First-principles data

r2SCAN meta-GGA gives tetragonal Ca$_{2}$ScVO$_{6}$ in #123 a density ρ of 3.783 g/cm3, an average nearest-neighbor distance ⟨d$_{NN}$⟩ of 2.048 angstrom, a lattice parameter a of 3.931 angstrom, a c-axis lattice parameter of 7.729 angstrom and an avg. NN distance at the V site (6 neighbors) of 1.902 angstrom.
GGA-PBEsol gives rhombohedral YAlB$_{2}$O$_{6}$ in #148 an E$_{form}$ of -3.00 eV per atom.
SCAN+rVV10 gives La2Li3AlPb4 in P-4m2 (remark: doubtful: it includes the strain energy of another functional's geometry) an E$_{form}$ of -0.64 eV per atom.
MACE-MPA-0 (machine-learned potential) predicts that monoclinic Pb$_{2}$LaNbO$_{6}$ in #12 has an incompressibility of 97 GPa.